Calculated properties

Crystal	Case	Theory	Remark	Internal bias voltage at zero displacement field (top minus bottom electron barrier height) [V]
a shorted capacitor of polar (Pca21) Hf0.5Zr0.5O2 (001) between O-ended RuO2(100) electrodes	8 cation planes thick, ordered alloy, rutile RuO2 strained to fit the film, abrupt single-domain model, polarization counted from cubic fluorite, with 1/2 O removed and 1/2 F added for each outermost cation at its top interface	LDA on r2SCAN+rVV10 geometries	not checked against measurements; an electrode reconstructed; sensitive to spin; such voltages were far off in lab checks, mostly with the wrong sign	-0.16